Computed values

## W2VS5Te (space group Cm)
LAK results
density of states within about 0.2 eV of the Fermi level: 0.122 states/eV per atom
spin polarisation near the Fermi level: -32.24 %
largest spin moment on one atom: 0.819 μB